Computed values

formula & space group & method & result \\
\hline
rhombohedral In6BAs7 & R3m & GGA-PBEsol & E_form -0.01 eV/atom \\
Sr4SnS5 & I4/m & PET-MAD-S 1.6 (machine-learned potential) & lowest optical phonon frequency at Γ (imaginary shown as negative) -134.9 1/cm \\
trigonal RbKPb2Bi2 & P3m1 & M06-SX & calculated energy gap 0.28 eV \\
BaSrAl4O8 & P-31m & SevenNet-l3i5 (machine-learned potential) & incompressibility 92 GPa \\